Sn₂GeTe₃ [P3̄m1, No. 164] (+1% uniaxial strain along [0001]) was studied in PBE, where its calculated energy gap equals 0.00 eV. Sr3HfTi2O9 [P4/mmm] (-2.4% uniaxial strain along [001]) was studied in r2SCAN+rVV10, where its calculated energy gap equals 2.22 eV. Within HSE06@PBE, ZnO [F-43m] is found to have a calculated energy gap of 2.34 eV. Experimentally, ZnO (F-43m) has a band gap of 3.27 eV (zinc blende). Nb3HfO8 [C222] was studied in r2SCAN, where its calculated energy gap equals 0.00 eV. Within PBE+D3(BJ), Ag3CuI4 [R-3m] is found to have a calculated energy gap of 0.27 eV. Within HSE06, Ti₂HfPb₃O₉ [P4mm, No. 99] is found to have a calculated energy gap of 2.88 eV. Within LDA+U, Sn₂CaSrO₆ [P4/mmm, No. 123] is found to have a calculated energy gap of 0.73 eV. HfZrN2 [Pmma] (-2.4% biaxial strain in the (010) plane) was studied in r2SCAN, where its calculated energy gap equals 0.00 eV. Within rev-vdW-DF2, Ga₄SeS₃ [Pm, No. 6] is found to have a calculated energy gap of 1.64 eV. Within r2SCAN, a sheet of AlN is found to have a calculated energy gap of 3.47 eV. AlAu [R3̄m, No. 166] was studied in revPBE+D3(BJ), where its calculated energy gap equals 0.00 eV. In the lab, AlAu (phase not stated) shows a band gap of 0 eV (metallic, no gap). Within HSE06, Hf3ZrO8 [Cmmm] is found to have a calculated energy gap of 5.11 eV.